Computed values

* second saddle point on the path by which F⁻ cleaves the Ga–N bond of the GaN model compound GaCl<sub>2</sub>(H<sub>2</sub>O)-NHGa(OH)<sub>2</sub>(H<sub>2</sub>O) in water, 3 further explicit waters, etchant at 1 mol/L, a path on which the metal first binds the new group; at this point: Ga-N breaks: B3LYP-D4/C-PCM d(Ga–N) for the bond to the leaving group 3.253 angstrom, imaginary-mode frequency ν<sub>i</sub> (magnitude) 73 cm⁻¹